At the PET-OMat-S (machine-learned potential) level, tetragonal Ba-Sr-In compound BaSr2In3 (space group P4/mmm, tetragonal) (remark: doubtful: it relaxed to a cell whose proportions differ from the given one's by over 8%) shows a frequency of the lowest Γ-point optical mode (negative values denote imaginary frequencies) of 42.06 cm⁻¹.
At the MEAM (force field) level, tetragonal Fe-Co compound FeCo8 (space group I4/mmm, tetragonal) shows a frequency of the lowest Γ-point optical mode (negative values denote imaginary frequencies) of 160.2 cm⁻¹.
At the GGA-PBEsol level, tetragonal RbSrSb (rubidium strontium antimonide) (space group P4/nmm, tetragonal) shows a frequency of the lowest Γ-point optical mode (negative values denote imaginary frequencies) of 30.10 cm⁻¹.
At the PET-MAD-S 1.6+D3(BJ) (machine-learned potential) level, orthorhombic FrZnI3 (francium zinc iodide) (space group Cmc2_1, orthorhombic) shows a frequency of the lowest Γ-point optical mode (negative values denote imaginary frequencies) of 19.37 cm⁻¹.
At the GGA-PBEsol level, hexagonal LuTeH (space group P-6m2, hexagonal) shows a frequency of the lowest Γ-point optical mode (negative values denote imaginary frequencies) of 146.4 cm⁻¹.
At the rVV10 level, monoclinic ordered Hf0.6Zr0.4Se2 (space group C2/m, monoclinic) shows a frequency of the lowest Γ-point optical mode (negative values denote imaginary frequencies) of 40.39 cm⁻¹.
At the SevenNet-l3i5 (machine-learned potential) level, orthorhombic Sc3GaO (scandium gallium oxide) (space group Cmcm, orthorhombic) shows a frequency of the lowest Γ-point optical mode (negative values denote imaginary frequencies) of 73.22 cm⁻¹.
According to GGA-PBEsol, WPt4Cu3 (space group I4/mmm) has a frequency of the lowest Γ-point optical mode (negative values denote imaginary frequencies) of 74.45 cm⁻¹.
According to optPBE-vdW, rhombohedral SiSb2Te4 (space group R-3m, rhombohedral) has a frequency of the lowest Γ-point optical mode (negative values denote imaginary frequencies) of -30.59 cm⁻¹.
At the GGA-PBEsol level, MnAuZn2 (space group I-4m2) shows a frequency of the lowest Γ-point optical mode (negative values denote imaginary frequencies) of 121.3 cm⁻¹.
At the MACE-MPA-0 (machine-learned potential) level, rhombohedral Sc2InS (scandium indium sulfide) (space group R-3m, rhombohedral) shows a frequency of the lowest Γ-point optical mode (negative values denote imaginary frequencies) of 104.8 cm⁻¹.
According to GGA-PBEsol, tetragonal W-Ru-Ir compound W3RuIr2 (space group P4/mmm, tetragonal) has a frequency of the lowest Γ-point optical mode (negative values denote imaginary frequencies) of 84.61 cm⁻¹.
According to GGA-PBEsol, rhombohedral V-Au compound V6Au (space group R-3, rhombohedral) has a frequency of the lowest Γ-point optical mode (negative values denote imaginary frequencies) of 87.85 cm⁻¹.
According to GGA-PBEsol, tetragonal CaAlSi (calcium aluminum silicide) (space group I4_1md, tetragonal) has a frequency of the lowest Γ-point optical mode (negative values denote imaginary frequencies) of 119.2 cm⁻¹.
According to rVV10, monoclinic Hf2TiS5Se (space group Cm, monoclinic) has a frequency of the lowest Γ-point optical mode (negative values denote imaginary frequencies) of -70.50 cm⁻¹.
According to PET-OMAD-S (machine-learned potential), Zr3N2 (space group Immm) has a frequency of the lowest Γ-point optical mode (negative values denote imaginary frequencies) of 165.8 cm⁻¹.
At the EAM (force field) level, orthorhombic Au-Cu compound AuCu3 (space group Pmmm, orthorhombic) shows a frequency of the lowest Γ-point optical mode (negative values denote imaginary frequencies) of 92.54 cm⁻¹.
At the GGA-PBEsol level, monoclinic Sc8C2O (space group C2/m, monoclinic) shows a frequency of the lowest Γ-point optical mode (negative values denote imaginary frequencies) of 121.3 cm⁻¹.
According to GGA-PBEsol, tetragonal BSi2P (space group I-42d, tetragonal) has a frequency of the lowest Γ-point optical mode (negative values denote imaginary frequencies) of 195.2 cm⁻¹.
According to SevenNet-l3i5 (machine-learned potential), orthorhombic SrAu2SnS4 (strontium gold tin sulfide) (space group I222, orthorhombic) has a frequency of the lowest Γ-point optical mode (negative values denote imaginary frequencies) of 18.95 cm⁻¹.
At the GGA-PBEsol level, orthorhombic Bi3InSe6 (bismuth indium selenide) (space group Cmc2_1, orthorhombic) shows a frequency of the lowest Γ-point optical mode (negative values denote imaginary frequencies) of 23.31 cm⁻¹.
According to Stillinger-Weber (force field), Hg4ZnSe4Te (space group Imm2) has a frequency of the lowest Γ-point optical mode (negative values denote imaginary frequencies) of 35.82 cm⁻¹.
According to GGA-PBEsol, orthorhombic HgZn2S2Te (space group Imm2, orthorhombic) has a frequency of the lowest Γ-point optical mode (negative values denote imaginary frequencies) of 33.03 cm⁻¹.
At the MACE-MPA-0 (machine-learned potential) level, tetragonal zinc tantalate (space group P4_2/mnm, tetragonal) shows a frequency of the lowest Γ-point optical mode (negative values denote imaginary frequencies) of 41.18 cm⁻¹.